Calculated properties

## Ca2Pd3Si5 (space group Ibam, No. 72)
DFT-r2SCAN results
calculated energy band gap: 0.00 eV

## NaGeSbO5 (space group C2/c, No. 15)
DFT-HSE06 results
calculated energy band gap: 4.14 eV

## GeSeS (space group I212121, No. 24)
DFT-r2SCAN results
calculated energy band gap: 2.24 eV

## PdSeS (space group P212121, No. 19)
QSGW results
calculated energy band gap: 0.58 eV
experiment: PdSeS (PdS2 type): band gap = 0.65 eV